Computed values

rev-vdW-DF2 predicts that Pt(MeCp)(CH3) adsorbed on Si-terminated PtSi(011) (axes b < a < c) has a shortest Pt-Si distance (adsorbate Pt, surface Si) of 2.37 Å, a shortest bond from adsorbate Pt to surface Pt of 2.87 Å, a shortest C-Si distance (adsorbate C, surface Si) of 1.95 Å, a longest Pt–C bond in the adsorbed species of 2.39 Å and a d$_{max}$(C-C) within the adsorbate of 1.51 Å.